Calculated properties

Task: estimate the DD-PBE0 on HSE06 geometries result for N on As's site next to S on As's site in zinc-blende GaAs [F-43m] (charge 0, spin 1/2, about Cs symmetry, nucleus: Ga with 4 As at 2.45 to 2.47 Å, 7.57 Å from the atom with the most spin) (remark: this charge is never the stable one; probably depends on the cell's size; rough, as it's sensitive to the k-mesh; the isotropic part lacks core polarization).
Answer: ⁶⁹Ga isotropic hyperfine coupling 103 MHz and dipolar hyperfine coupling T(⁶⁹Ga) (A∥ = A_iso + 2T) 1.80 MHz

Task: estimate the hybrid DFT (HSE06) result for the Mg_{Ga}–Fe_{Ga} complex in GaN (charge -1, spin 5/2, about Cs symmetry, nucleus: Ga with 4 N at 1.94 to 1.95 Å, 3.19 Å from the atom with the most spin, mean of 2 alike) (remark: the isotropic part lacks core polarization).
Answer: ⁶⁹Ga isotropic hyperfine coupling 6.45 MHz and dipolar hyperfine coupling T(⁶⁹Ga) (A∥ = A_iso + 2T) 0.90 MHz